DFT results

Formula & Space group & System & Theory & Remark & Result \\
\hline
Cu1 La2 Li1 O2 Te2 & P$\bar{4}$m2 & - & HSE06 hybrid DFT & - & calculated smallest valence-to-conduction band gap at the same k-point 2.746 eV; hole eff. mass (directional harmonic avg.) 0.464 mₑ \\
Ti2ZnGa & P4/mmm & - & DFT (PBEsol) & - & lowest zone-centre optic mode frequency (negative when imaginary) 134.7 cm⁻¹; 300 K lattice-scattering resistivity in the basal plane 17.31 μΩ cm; phonon contribution to the c-axis resistivity at 300 K 41.86 μΩ cm; dimensionless electron–phonon coupling λ$_{el}$-ph 0.336; electronic mean free path at T = 300 K 5.501 nm \\
ScRh2NiB & P4/mmm & -3% biaxial strain in the (110) plane & TM & - & atomic volume 12.5 Å³/atom \\
LaInO3 & P21/m & - & r2SCAN meta-GGA & - & VRH shear modulus G 42.70 GPa; E$_{Hill}$ 110.8 GPa; Poisson's ratio (Hill) 0.298; polycrystalline longitudinal sound velocity 4.910 km/s; transverse sound velocity v$_{t}$ of the polycrystalline aggregate 2.634 km/s \\
Ga3 In3 S2 Se1 Te3 & P1 & - & MACE-MPA-0+D3(BJ) (machine-learned potential) & - & enthalpy of formation -0.38 eV per atom \\
rock salt NaBr & - & under +2.25% shear between [110] and [001] & DFT (PBEsol) & - & E(ε) − E(0) 0.381 meV atom⁻¹; shear component of the stress tensor 0.207 GPa \\
Al2 Ga1 N4 Sc1 & P$\bar{4}$2m & uniaxial [001] strain of -3% & DFT (PBEsol) & - & calculated band-gap energy 2.97 eV \\
Sr3SSe2 & P-3m1 & - & PET-MAD-S 1.6 (machine-learned potential) & without LO-TO splitting & top zone-centre optical mode 244 cm⁻¹ \\